Calculated properties

Within rev-vdW-DF2, the loss of one H atom from adsorbed HCO to the Ir(100) surface, leaving CO* and H* (remark: not checked against measurements) is found to have a ΔE of reaction with adsorbates at infinite separation of -0.87 eV.
Within PBE0-D3(BJ) on r2SCAN+rVV10 geometries, the reaction Si-O + NH3 → Si-NH2 + H-O of one molecule with one Si-O bond in amorphous ZrSiO4 (mean over 3 typical bonds) (remark: the same calculation in r2SCAN+rVV10 missed its lab check on reaction energies; a learned potential made the glass; the search is unsure in glasses with a metal) is found to have a reaction energy relative to the gas-phase molecule and the pristine glass (negative = exothermic) of 0.94 eV.
Within optB88-vdW//rev-vdW-DF2, CHCHCHCHCCHCH* → CHCHCCHCCHCH* + H* on η2-CuAl(001) (Al/Cu-terminated, axis convention b < c < a) (remark: not checked against measurements) is found to have a ΔE of reaction with adsorbates at infinite separation of -0.09 eV.
The reaction C2H5* + H* → C2H6(g) (recombinative desorption) at two bonded surface atoms (In-C2H5 and Sb-H) on otherwise adsorbate-free InSb(110) surface (periodic surface cell, 1.80 nm²) was studied in ωB97M-V//r2SCAN+rVV10 (remark: not checked against measurements), where its reaction energy including product desorption equals -0.59 eV, its surface reaction energy excluding product desorption equals -0.91 eV and its E$_{des}$ of the gaseous product equals 0.31 eV.
Within r2SCAN+rVV10, the reaction Ga(C2H5)3(g) → Ga(C2H5)2* + C2H5* (dissociative adsorption) at two atoms of one trimer (bare As and bare As) on clean GaAs(111)B-(2×2) surface (periodic surface cell, 1.66 nm²) (remark: not checked against measurements; other bonds change too) is found to have an E$_{rxn}$ (product vs. separated reactants) of -0.24 eV.
the reaction Si2Cl6* → 2 SiCl3* on Ni-terminated δ-Ni2Si(100) (axes b < a < c) precovered with 1.9 PF3 per nm² (cell cross-section 1.05 nm^2) was studied in r2SCAN+rVV10//rev-vdW-DF2 (remark: not checked against measurements), where its ΔE of reaction with adsorbates at infinite separation equals -2.26 eV.
*CH$_{2}$OH decomposition to *CH$_{2}$ + *OH over the Si-terminated (021) facet of ZrSi$_{2}$ (lattice constants c < a < b) was studied in RPBE//rev-vdW-DF2 (remark: not checked against measurements), where its ΔE of reaction with adsorbates at infinite separation equals -1.19 eV.
Within rev-vdW-DF2 on r2SCAN+rVV10 geometries, the reaction P-O + HBr → P-Br + H-O of one molecule with one P-O bond in phosphosilicate glass with one P to eight Si (modelled as Si32P4O74) (at one 1.6 Å bond picked for a low transition state, with the attacked P bonded to 4 O, and the leaving O to 2 P at an angle of 133° to the bond) (remark: the same calculation in r2SCAN+rVV10 missed its lab check on reaction energies; the glass is a bond-switching model) is found to have a reaction energy relative to the gas-phase molecule and the pristine glass (negative = exothermic) of 0.87 eV.